Computed values

harmonic transition-state theory on optB88-vdW//rev-vdW-DF2 gives the reaction Ni(CO)4* → Ni(CO)3* + CO* on Al/Ni-terminated NiAl(110) precovered with 5.3 CH3 per nm² (surface cell area 0.94 nm²) (remark: the same calculation in rev-vdW-DF2 missed its lab check on clean surfaces' barriers; counts from the reactant's rearranged layer; the top may be too high, as its layer is in a higher form than the reactant's; any barrier to entering the layer is left out; may be too fast, as any rise to the separated fragments isn't counted) a log₁₀ of the reaction probability per gas-surface collision at 300 °C, without blocking by the layer of -2.5. harmonic transition-state theory on RPBE//rev-vdW-DF2 predicts that the decomposition of HCOOH* to COOH* + H* on the (110) surface of molybdenum precovered with ethylbenzene at 1.7 molecules per square nanometer (1.75 nm² cell, PhEt: ethylbenzene) (remark: the barrier may be too high, as the path starts above the reactants' lowest state; the search may have missed a lower arrangement of the layer; any barrier to entering the layer is left out) has a log₁₀ of the reaction probability per gas-surface collision at 300 °C, without blocking by the layer of -1.6. harmonic transition-state theory on RPBE//rev-vdW-DF2 gives the reaction Ir(acac)(CO)2* → Ir(CH3C(O)CC(CH3)O)(CO)2* + H* on Ir(111) precovered with 2.5 acac per nm² (1.61 nm² cell, acac: acetylacetonate) (remark: may be too fast, as any rise to the separated fragments isn't counted) a log₁₀ of the reaction probability per gas-surface collision at 300 °C, without blocking by the layer of -39.9. harmonic transition-state theory on optB88-vdW//rev-vdW-DF2 gives Co(CO)<sub>4</sub>* dissociation into Co(CO)<sub>3</sub>* and CO* on Co(0001) (remark: the same calculation in rev-vdW-DF2 missed its lab check on barriers; it probably has a faster way to split; further bonds break past the saddle) a log10 γ at 300 °C, γ = reaction probability per gas-surface collision of 0.0. harmonic transition-state theory on RPBE//rev-vdW-DF2 predicts that the reaction Ni(CO)4* → Ni(CO)3* + CO* on Ni/Si-terminated NiSi(111) precovered with 2.6 H per nm² (surface cell area 1.16 nm²) (remark: only an estimate, as no saddle converged; may be too fast, as any rise to the separated fragments isn't counted) has a log₁₀ of the reaction probability per gas-surface collision at 300 °C, without blocking by the layer of -10.6. harmonic transition-state theory on optB88-vdW//rev-vdW-DF2 gives the reaction AlH(CH3)F* → AlHF* + CH3* on Al/Ir-terminated IrAl(110) (remark: the same calculation in rev-vdW-DF2 missed its lab check on barriers) a log10 γ at 300 °C, γ = reaction probability per gas-surface collision of 0.0. harmonic transition-state theory on r²SCAN+rVV10//rev-vdW-DF2 gives the reaction HCOOH* → COOH* + H* on Ru(0001) precovered with 9.8 CO per nm² (1.02 nm² cell) (remark: the same calculation in rev-vdW-DF2 missed its lab check on clean surfaces' barriers; any barrier to entering the layer is left out) a log₁₀ of the reaction probability per gas-surface collision at 300 °C, without blocking by the layer of -0.9. harmonic transition-state theory on optB88-vdW//rev-vdW-DF2 gives the reaction Cu(hfac)(vtms)* → Cu(vtms)* + hfac* on Al-terminated θ-CuAl2(001) precovered with 15.9 Al per nm² (1.83 nm² cell, hfac: hexafluoroacetylacetonate, vtms: vinyltrimethylsilane, SiC5H12) (remark: the same calculation in rev-vdW-DF2 missed its lab check on clean surfaces' barriers; the saddle has no imaginary mode on a rigid slab; the surface itself rearranges; may be too fast, as any rise to the separated fragments isn't counted) a log10 γ at 300 °C, γ = reaction probability per gas-surface collision of 0.0. harmonic transition-state theory on RPBE//rev-vdW-DF2 predicts that the reaction Al(C2H5)3* → Al(C2H5)2* + C2H5* on Al-terminated RuAl(100) precovered with 4.7 C2H5 per nm² (surface cell area 1.07 nm²) (remark: the barrier may be too high, as the path starts above the reactants' lowest state; the layer rearranges into a higher form than its reference, and a lower one may exist; may be too fast, as any rise to the separated fragments isn't counted) has a log₁₀ of the reaction probability per gas-surface collision at 300 °C, without blocking by the layer of -39.6. harmonic transition-state theory on RPBE//rev-vdW-DF2 predicts that the dissociation of adsorbed H<sub>2</sub>O into adsorbed OH and H on the O-covered, Si-terminated CoSi<sub>2</sub>(111) surface (10.8 O nm⁻²) (surface cell area 1.12 nm²) (remark: the layer has a lower arrangement that the search missed; the barrier may be too high, as the path starts above the reactants' lowest state; the surface itself rearranges; counts from the reactant's rearranged layer; the top may be too high, as its layer is in a higher form than the reactant's; may include a further rebuilding of the surface; may be too fast, as any rise to the separated fragments isn't counted) has a log₁₀ of the reaction probability per gas-surface collision at 300 °C, without blocking by the layer of -14.4. harmonic transition-state theory on r²SCAN+rVV10//rev-vdW-DF2 predicts that the reaction Rh(C2H4)2(Cp)* → Rh(cyclo[CCHCHCHCH])(C2H4)2* + H* on Rh(111) precovered with 5.7 NH per nm² (surface cell area 1.57 nm²) (remark: the same calculation in rev-vdW-DF2 missed its lab check on clean surfaces' barriers; any barrier to entering the layer is left out; the slab's lower magnetic state isn't used; may be too fast, as any rise to the separated fragments isn't counted) has a log₁₀ of the reaction probability per gas-surface collision at 300 °C, without blocking by the layer of -0.8. harmonic transition-state theory on RPBE//rev-vdW-DF2 predicts that the surface step Si<sub>3</sub>H<sub>8</sub>(ads) → SiH<sub>3</sub>SiHSiH<sub>3</sub>(ads) + H(ads) on CsCl-structured RuSi(110) with mixed Ru/Si termination (remark: the surface itself rearranges; it probably has a faster way to split) has a log10 γ at 300 °C, γ = reaction probability per gas-surface collision of 0.0. harmonic transition-state theory on RPBE//rev-vdW-DF2 predicts that the reaction Si3H8* → SiH3SiH2SiH2* + H* on Si-terminated tetragonal MoSi2(112) precovered with 16.9 Si per nm² (1.24 nm² cell) (remark: the layer has a lower arrangement that the search missed; the surface itself rearranges; counts from the reactant's rearranged layer) has a log10 γ at 300 °C, γ = reaction probability per gas-surface collision of -14.4. harmonic transition-state theory on RPBE//rev-vdW-DF2 predicts that the decomposition of adsorbed SiClI<sub>3</sub> to adsorbed SiI<sub>3</sub> and adsorbed Cl on silicon-terminated TiSi(210) (indexed with b < c < a) (remark: an earlier saddle may be higher; it probably has a faster way to split; no saddle was found on the path) has a log10 γ at 300 °C, γ = reaction probability per gas-surface collision of -2.0. harmonic transition-state theory on r²SCAN+rVV10//rev-vdW-DF2 gives the surface reaction CH<sub>3</sub>OH(a) → CH<sub>3</sub>(a) + OH(a) on (Sc,Si)-terminated ScSi(010) in the c < a < b axis convention (remark: the same calculation in rev-vdW-DF2 missed its lab check on barriers) a log10 γ at 300 °C, γ = reaction probability per gas-surface collision of -1.2. harmonic transition-state theory on rev-vdW-DF2 gives Si<sub>2</sub>H<sub>6</sub>* → SiH<sub>3</sub>SiH<sub>2</sub>* + H* on Si-terminated C54-TiSi<sub>2</sub>(111) with 8.8 Br/nm² preadsorbed (surface cell area 1.36 nm²) (remark: this method missed its lab check on clean surfaces' barriers; the layer has a lower arrangement that the search missed; the surface itself rearranges; the search may have missed a lower arrangement of the layer; may include a further rebuilding of the surface; the layer is metastable) a log₁₀ of the reaction probability per gas-surface collision at 300 °C, without blocking by the layer of -12.8. harmonic transition-state theory on r²SCAN+rVV10//rev-vdW-DF2 predicts that the reaction Al(acac)I2* → Al(acac)I* + I* on Al/Rh-terminated RhAl(110) (acac: acetylacetonate) (remark: the same calculation in rev-vdW-DF2 missed its lab check on barriers; the barrier may be too low, as DFT didn't follow the whole path) has a log10 γ at 300 °C, γ = reaction probability per gas-surface collision of 0.0. harmonic transition-state theory on r²SCAN+rVV10//rev-vdW-DF2 predicts that the reaction Al(C2H5)2I* → Al(C2H5)2* + I* on Al-terminated γ-TiAl(110) (remark: the same calculation in rev-vdW-DF2 missed its lab check on barriers; no saddle was found on the path; the slab's lower magnetic state isn't used; a reactant or product has no intact minimum; further bonds break past the saddle) has a log10 γ at 300 °C, γ = reaction probability per gas-surface collision of 0.0. harmonic transition-state theory on rev-vdW-DF2 predicts that splitting of chemisorbed CO<sub>2</sub> into adsorbed CO and an oxygen adatom on Si-terminated TaSi<sub>2</sub>(10-12) (remark: this method missed its lab check on barriers) has a log10 γ at 300 °C, γ = reaction probability per gas-surface collision of -1.1.